First-principles data

| Crystal | Space group | System | Functional | Isotropic component of the boron-11 hyperfine interaction [MHz] | Dipolar hyperfine coupling T of ¹¹B (A∥ = a_iso + 2T) [MHz] | Voronoi spin population of the atom [electrons] |
|---|---|---|---|---|---|---|
| BN | F-43m | Co on B's site, charge 0, spin 1, about Cs symmetry, nucleus: B with 4 N at 1.53 to 1.58 Å, 2.6 Å from the atom with the most spin, mean of 2 alike | PBEsol on HSE06 geometries | 1.44 | 1.18 | 0.008 |